Simulation summary

Ti3CN2 in C2/c, (010) surface, 13.5 Å film by DFT-PBE => density of states within about 0.2 eV of the Fermi energy 0.357 states/eV per atom